We ran ωB97M-V/SMD//B3LYP-D4 on the aqueous cleavage of the Si-H bond of SiF3-H by acid hydrolysis with H3O⁺ (3 further explicit waters, etchant at 1 mol/L, associative path) (remark: this method missed its lab check; probably too high, as the hydronium must stay beside the bond) and found that its Δ‡G at 25 °C (greatest increase from the reactants or any preceding local minimum) is 105.3 kJ mol⁻¹, its per-bond log10 TST rate (rate in s⁻¹) for 1 M etchant at T = 25 °C is -5.7 and its base-10 logarithm of the second-order rate constant per bond in L/(mol·s) from the Eyring equation at 25 °C and infinite dilution is -5.7.
When rupture of the Si-N bond between SiF₂ and NH in ring SiF₂NH(SiH₂NH)₃ (cluster model of silicon nitride) by HF with H₃O⁺ in water (3 additional explicit water molecules, 1 M preassociated etchant, associative pathway) is calculated with ωB97M-V/C-PCM//B3LYP-D4 (remark: this method missed its lab check; another path, with a much lower barrier, may be taken instead; ωB97M-V's Si-N barriers are far below those from measured etch rates), the Δ‡G at 25 °C (greatest increase from the reactants or any preceding local minimum) is 40.7 kJ mol⁻¹ and the log10 k (Eyring, per bond, k in s⁻¹, 25 °C, 1 M preassociated etchant) is 5.7.
We ran r2SCAN-D4/SMD//B3LYP-D4 on the aqueous Ga–P oxidation reaction between H₂O₂ and the Ga(OH)₂(H₂O)–PH₂ molecular cluster model of GaP (without extra explicit H₂O, c(etchant) = 1 mol/L, stepwise oxidation route) (remark: this method missed its lab check; B3LYP-D4 and ωB97M-V disagree, so the saddle may be misplaced; the metal has fewer neighbors than in many solids, so may react far more easily than its film; the metal may hold too few waters; ωB97M-V's barriers on metals are below measured ones) and found that its Δ‡G at 25 °C (greatest increase from the reactants or any preceding local minimum) is 66.6 kJ mol⁻¹ and its per-bond log10 TST rate (rate in s⁻¹) for 1 M etchant at T = 25 °C is 1.1.
When rupture of the Sc-N linkage in the ScF₂(H₂O)-NHSc(OH)₂(H₂O) cluster (a model of ScN) by H₂O₂ with its O-O bond intact, in water (3 extra explicit H2O, [etchant] = 1 M, incoming ligand coordinates to the metal first) is calculated with PBE0-D3(BJ)/SMD//B3LYP-D4 (remark: this method missed its lab check; the metal has fewer neighbors than in many solids, so may react far more easily than its film; the metal may hold too few waters; ωB97M-V's barriers on metals are below measured ones; forms with a further bridge, which can be much lower, were left out), the Δ‡G at 25 °C (greatest increase from the reactants or any preceding local minimum) is 37.0 kJ mol⁻¹ and the per-bond log10 TST rate (rate in s⁻¹) for 1 M etchant at T = 25 °C is 6.3.
When HF-induced splitting of SiF₃-OSi(OH)₃ (SiO₂ model cluster) at its Si–O bond under aqueous conditions (associative pathway, 2 additional explicit waters, etchant concentration 1 mol/L) is calculated with DLPNO-CCSD(T)/CBS//B3LYP-D4 plus ωB97M-V/SMD solvation (remark: this method missed its lab check), the Δ‡G at 25 °C (greatest increase from the reactants or any preceding local minimum) is 51.7 kJ mol⁻¹ and the per-bond log10 TST rate (rate in s⁻¹) for 1 M etchant at T = 25 °C is 3.7.
When the aqueous oxidation of the Si-H bond of Si(OH)3-H by peracetic acid with HF (3 further explicit waters, etchant at 1 mol/L, its parts already together, multistep oxidation) is calculated with ωB97M-V/C-PCM//B3LYP-D4 (remark: this method missed its lab check), the Δ‡G at 25 °C (greatest increase from the reactants or any preceding local minimum) is 108.2 kJ mol⁻¹ and the log10 k (Eyring, per bond, k in s⁻¹, 25 °C, 1 M preassociated etchant) is -6.2.
When the aqueous cleavage of the Si-N bond of SiF2-NH in the ring SiF2NH(SiH2NH)3 (a cluster model of silicon nitride) by acid hydrolysis with H3O⁺ (3 further explicit waters, etchant at 1 mol/L, an alternative to the lowest path found, associative path) is calculated with ωB97M-V/SMD//B3LYP-D4 (remark: this method missed its lab check; a structure keeps a stray imaginary mode; ωB97M-V's Si-N barriers are far below those from measured etch rates), the Δ‡G at 25 °C (greatest increase from the reactants or any preceding local minimum) is 53.8 kJ mol⁻¹.
When the aqueous hydrolysis of the Si–N bond in the silicon nitride cluster model Si(NHSiH₃)₂(OH)–NHSiH₃, assisted by acetic acid (3 additional explicit waters, etchant concentration 1 mol/L, associative mechanism, alternative to the lowest-energy path located) is calculated with ωB97M-V/C-PCM//B3LYP-D4 (remark: this method missed its lab check; ωB97M-V's Si-N barriers are far below those from measured etch rates), the Δ‡G at 25 °C (greatest increase from the reactants or any preceding local minimum) is 72.3 kJ mol⁻¹.
We ran DLPNO-CCSD(T)/CBS//B3LYP-D4 plus ωB97M-V/SMD solvation on the wet-chemical oxidation of the Si-H bond of SiF₃-H by H₂O₂ with added HCl in aqueous solution (3 extra explicit H2O, preassociated etchant at 1 mol/L, multistep oxidation) (remark: this method missed its lab check) and found that its Δ‡G at 25 °C (greatest increase from the reactants or any preceding local minimum) is 93.2 kJ mol⁻¹ and its log10 k (Eyring, per bond, k in s⁻¹, 25 °C, 1 M preassociated etchant) is -3.5.
We ran ωB97M-V/SMD//B3LYP-D4 on the aqueous cleavage of the B-N bond of B(OH)₂-NHBH₂ (a cluster model of boron nitride) by water (in pure water, 3 extra waters treated explicitly, associative pathway other than the most favorable one found) (remark: this method missed its lab check; a structure keeps a stray imaginary mode) and found that its Δ‡G at 25 °C (greatest increase from the reactants or any preceding local minimum) is 106.2 kJ mol⁻¹.
When H₂O₂ oxidation of the Si-Si bond in SiH₃-SiH₃, a cluster model of silicon, in water (1 further explicit water, etchant at 1 mol/L, one-step oxidation) is calculated with ωB97M-V/SMD//B3LYP-D4 (remark: this method missed its lab check), the Δ‡G at 25 °C (greatest increase from the reactants or any preceding local minimum) is 135.2 kJ mol⁻¹, the per-bond log10 TST rate (rate in s⁻¹) for 1 M etchant at T = 25 °C is -10.9 and the base-10 logarithm of the second-order rate constant per bond in L/(mol·s) from the Eyring equation at 25 °C and infinite dilution is -10.9.
When the aqueous cleavage of the Si-N bond of Si(NHSiH3)F2-NHSiH3 (a cluster model of silicon nitride) by HF with HCl (3 further explicit waters, etchant at 1 mol/L, its parts already together, an alternative to the lowest path found, associative path) is calculated with r2SCAN-D4/SMD//B3LYP-D4 (remark: this method missed its lab check; ωB97M-V's Si-N barriers are far below those from measured etch rates), the Δ‡G at 25 °C (greatest increase from the reactants or any preceding local minimum) is 55.9 kJ mol⁻¹.
When the aqueous cleavage of the Hf-O bond of Hf(OH)3-OHf(OH)3 (a cluster model of HfO2) by HF (2 further explicit waters, etchant at 1 mol/L, a path on which the metal first binds the new group) is calculated with ωB97M-V/C-PCM//B3LYP-D4 (remark: this method missed its lab check; the metal has fewer neighbors than in many solids, so may react far more easily than its film; the metal may hold too few waters; ωB97M-V's barriers on metals are below measured ones; forms with a further bridge, which can be much lower, were left out), the Δ‡G at 25 °C (greatest increase from the reactants or any preceding local minimum) is 79.6 kJ mol⁻¹ and the per-bond log10 TST rate (rate in s⁻¹) for 1 M etchant at T = 25 °C is -1.2.
We ran r2SCAN-D4/SMD//B3LYP-D4 on aqueous Si–N hydrolysis (cluster: SiF₃-NHCH₃, model for: SiCN, reagent: H2O, assisting species: H₃PO₄) (associative pathway, 3 additional explicit waters, etchant concentration 1 mol/L) (remark: this method missed its lab check; ωB97M-V's Si-N barriers are far below those from measured etch rates) and found that its Δ‡G at 25 °C (greatest increase from the reactants or any preceding local minimum) is 54.3 kJ mol⁻¹ and its per-bond log10 TST rate (rate in s⁻¹) for 1 M etchant at T = 25 °C is 3.3.
We ran r2SCAN-D4/SMD//B3LYP-D4 on the reaction of the SiGe model cluster GeH(OH)₂-SiH₃ with HF₂⁻ and NH₄⁺ in water that breaks the Ge–Si bond (extra explicit H2O: 3, etchant: 1 mol/L, preassociated, mechanism: associative, path: alternative to lowest found) (remark: this method missed its lab check; rough, as a constrained structure stands in for a saddle; ωB97M-V's barriers for Ge and SiGe are far above those from measured etch rates) and found that its Δ‡G at 25 °C (greatest increase from the reactants or any preceding local minimum) is 145.1 kJ mol⁻¹.
We ran r2SCAN-D4/SMD//B3LYP-D4 on H₂O₂/NH₃-mediated oxidation of the Ge-Ge bond of GeH₂(OH)-GeH₃ (cluster model for Ge) in water (1 mol dm⁻³ preassociated etchant, 3 further water molecules treated explicitly, oxidation in one elementary step) (remark: this method missed its lab check; ωB97M-V's barriers for Ge and SiGe are far above those from measured etch rates) and found that its Δ‡G at 25 °C (greatest increase from the reactants or any preceding local minimum) is 66.1 kJ mol⁻¹ and its log10 k (Eyring, per bond, k in s⁻¹, 25 °C, 1 M preassociated etchant) is 1.2.
When the breaking of the Ge-O bond in a cluster model of GeO₂, Ge(OH)₃-OGe(OH)₃, on reaction with HF₂⁻ in the aqueous phase (associative pathway, 2 additional explicit waters, etchant concentration 1 mol/L) is calculated with PBE0-D3(BJ)/SMD//B3LYP-D4 (remark: this method missed its lab check), the Δ‡G at 25 °C (greatest increase from the reactants or any preceding local minimum) is 22.5 kJ mol⁻¹ and the per-bond log10 TST rate (rate in s⁻¹) for 1 M etchant at T = 25 °C is 8.9.
When the aqueous oxidation of the Si-Si bond of SiH(OSiH3)2-SiH3 (a cluster model of silicon's native oxide) by HO2⁻ (3 further explicit waters, etchant at 1 mol/L, multistep oxidation) is calculated with PBE0-D3(BJ)/SMD//B3LYP-D4 (remark: this method missed its lab check), the Δ‡G at 25 °C (greatest increase from the reactants or any preceding local minimum) is 25.3 kJ mol⁻¹ and the per-bond log10 TST rate (rate in s⁻¹) for 1 M etchant at T = 25 °C is 8.4.
We ran ωB97M-V/SMD//B3LYP-D4 on the wet-etch step in which water, helped by HF, breaks the Si-O bond of Si(OH)₃-OH in aqueous solution (associative pathway, 3 additional explicit waters, etchant concentration 1 mol/L) (remark: this method missed its lab check) and found that its Δ‡G at 25 °C (greatest increase from the reactants or any preceding local minimum) is 83.1 kJ mol⁻¹, its per-bond log10 TST rate (rate in s⁻¹) for 1 M etchant at T = 25 °C is -1.8 and its base-10 logarithm of the second-order rate constant per bond in L/(mol·s) from the Eyring equation at 25 °C and infinite dilution is -1.8.
When the breaking by water, helped by H₃PO₄, of the Si-Si bond of an edge SiF₂-Si on a ten-atom silicon cage capped with H (a (100)-face cluster model of silicon), in aqueous solution (3 additional explicit waters, etchant concentration 1 mol/L, associative mechanism, alternative to the lowest-energy path located) is calculated with ωB97M-V/C-PCM//B3LYP-D4 (remark: this method missed its lab check), the Δ‡G at 25 °C (greatest increase from the reactants or any preceding local minimum) is 95.6 kJ mol⁻¹.
When Si–N bond scission by N(CH₃)₄⁺/OH⁻ in water for the Si(NH₂)₂(OH)-N(SiH₃)₂ cluster model of silicon nitride (3 additional explicit water molecules, 1 M preassociated etchant, associative pathway) is calculated with PBE0-D3(BJ)/SMD//B3LYP-D4 (remark: this method missed its lab check; ωB97M-V's Si-N barriers are far below those from measured etch rates), the Δ‡G at 25 °C (greatest increase from the reactants or any preceding local minimum) is 65.6 kJ mol⁻¹ and the log10 k (Eyring, per bond, k in s⁻¹, 25 °C, 1 M preassociated etchant) is 1.3.
We ran ωB97M-V/C-PCM//B3LYP-D4 on the aqueous-phase oxidation of the germanium–silicon bond in GeH₂(OH)-SiH₃ (a model cluster for SiGe) using H₂O₂ as the oxidant along with NH₃ (3 extra explicit H2O, preassociated etchant at 1 mol/L, multistep oxidation) (remark: this method missed its lab check; ωB97M-V's barriers for Ge and SiGe are far above those from measured etch rates) and found that its Δ‡G at 25 °C (greatest increase from the reactants or any preceding local minimum) is 64.5 kJ mol⁻¹ and its log10 k (Eyring, per bond, k in s⁻¹, 25 °C, 1 M preassociated etchant) is 1.5.
When the aqueous cleavage of the Si-Si bond of SiH2(NH2)-SiH3 (a cluster model of silicon-rich nitride) by OH⁻ (3 further explicit waters, etchant at 1 mol/L, associative path) is calculated with ωB97M-V/SMD//B3LYP-D4 (remark: this method missed its lab check), the Δ‡G at 25 °C (greatest increase from the reactants or any preceding local minimum) is 37.8 kJ mol⁻¹, the per-bond log10 TST rate (rate in s⁻¹) for 1 M etchant at T = 25 °C is 6.2 and the base-10 logarithm of the second-order rate constant per bond in L/(mol·s) from the Eyring equation at 25 °C and infinite dilution is 6.2.
We ran r2SCAN-D4/SMD//B3LYP-D4 on H₃PO₄-induced splitting of WO₂(OH)-OWO₂OH (WO₃ model cluster) at its W–O bond under aqueous conditions (no further explicit waters, etchant at 1 mol/L, an alternative to the lowest path found, a path on which the metal first binds the new group) (remark: this method missed its lab check; the metal has fewer neighbors than in many solids, so may react far more easily than its film; the metal may hold too few waters; ωB97M-V's barriers on metals are below measured ones; forms with a further bridge, which can be much lower, were left out) and found that its Δ‡G at 25 °C (greatest increase from the reactants or any preceding local minimum) is 33.0 kJ mol⁻¹.
When aqueous-phase Si–Br bond breaking induced by the HF₂⁻ ion in SiH₂(SiH₃)–Br (model cluster for halogen-etched silicon) (associative pathway, 3 additional explicit waters, etchant concentration 1 mol/L) is calculated with DLPNO-CCSD(T)/CBS//B3LYP-D4 plus ωB97M-V/SMD solvation (remark: this method missed its lab check; rough, as its top isn't a saddle), the Δ‡G at 25 °C (greatest increase from the reactants or any preceding local minimum) is 27.0 kJ mol⁻¹ and the per-bond log10 TST rate (rate in s⁻¹) for 1 M etchant at T = 25 °C is 8.1.
When the aqueous cleavage of the Si-N bond of SiF3-NHSiH3 (a cluster model of silicon nitride) by acid hydrolysis with H3O⁺ (1 further explicit water, etchant at 1 mol/L, associative path) is calculated with r2SCAN-D4/SMD//B3LYP-D4 (remark: this method missed its lab check; with so few waters the barrier may be far off; ωB97M-V's Si-N barriers are far below those from measured etch rates), the Δ‡G at 25 °C (greatest increase from the reactants or any preceding local minimum) is 57.2 kJ mol⁻¹ and the per-bond log10 TST rate (rate in s⁻¹) for 1 M etchant at T = 25 °C is 2.8.
We ran ωB97M-V/C-PCM//B3LYP-D4 on the aqueous cleavage of the Ge-Ge bond of GeH3-GeH3 (a cluster model of germanium) by acid hydrolysis with H3O⁺ (adduct-free direct pathway, 1 M etchant, 3 added explicit waters) (remark: this method missed its lab check; ωB97M-V's barriers for Ge and SiGe are far above those from measured etch rates) and found that its Δ‡G at 25 °C (greatest increase from the reactants or any preceding local minimum) is 200.8 kJ mol⁻¹ and its per-bond log10 TST rate (rate in s⁻¹) for 1 M etchant at T = 25 °C is -22.4.
When the aqueous cleavage of the Mo-O bond of MoO2(OH)-OMoO2OH (a cluster model of MoO3) by H3PO4 (2 further explicit waters, etchant at 1 mol/L, a path on which the metal first binds the new group) is calculated with LC-ωPBE-D3(BJ)/SMD//B3LYP-D4 (remark: this method missed its lab check; a lower path may exist; the metal has fewer neighbors than in many solids, so may react far more easily than its film; the metal may hold too few waters; ωB97M-V's barriers on metals are below measured ones; forms with a further bridge, which can be much lower, were left out), the Δ‡G at 25 °C (greatest increase from the reactants or any preceding local minimum) is 31.3 kJ mol⁻¹ and the per-bond log10 TST rate (rate in s⁻¹) for 1 M etchant at T = 25 °C is 7.3.
When the aqueous cleavage of the Ge-Ge bond of GeH(GeH₃)(OH)-GeH₃ (a cluster model of germanium) by HF with H₃O⁺ (3 extra waters included explicitly, relative to the preassociated etchant at 1 M, direct path without adduct, other than the lowest found) is calculated with LC-ωPBE-D3(BJ)/SMD//B3LYP-D4 (remark: this method missed its lab check; the vibrations don't confirm a saddle; ωB97M-V's barriers for Ge and SiGe are far above those from measured etch rates), the Δ‡G at 25 °C (greatest increase from the reactants or any preceding local minimum) is 169.4 kJ mol⁻¹.
We ran LC-ωPBE-D3(BJ)/SMD//B3LYP-D4 on H₃PO₄-induced splitting of Si(OH)₃-OSiH₃ (SiO₂ model cluster) at its Si–O bond under aqueous conditions (6 additional explicit waters, etchant concentration 1 mol/L, associative mechanism, alternative to the lowest-energy path located) (remark: this method missed its lab check) and found that its Δ‡G at 25 °C (greatest increase from the reactants or any preceding local minimum) is 73.1 kJ mol⁻¹.
We ran LC-ωPBE-D3(BJ)/SMD//B3LYP-D4 on Si–H oxidation in Si(SiH₃)₃–H (Si model cluster) by HO₂⁻(aq) (multistep oxidation, 1 extra explicit water, 1 M etchant) (remark: this method missed its lab check; with so few waters the barrier may be far off) and found that its Δ‡G at 25 °C (greatest increase from the reactants or any preceding local minimum) is 112.8 kJ mol⁻¹ and its per-bond log10 TST rate (rate in s⁻¹) for 1 M etchant at T = 25 °C is -7.0.
When aqueous Si-O bond rupture in the Si(NH₂)₃-OSiH₃ cluster model of Si oxynitride with H₂F₃⁻ as the etching species (associative pathway, 3 additional explicit waters, etchant concentration 1 mol/L) is calculated with LC-ωPBE-D3(BJ)/SMD//B3LYP-D4 (remark: this method missed its lab check; probably overstates the barrier, as another protonated group would leave first), the ΔG‡(25 °C, largest rise from reactants or any earlier minimum, incl. off-path) is 89.6 kJ mol⁻¹ and the per-bond log10 TST rate (rate in s⁻¹) for 1 M etchant at T = 25 °C is -2.9.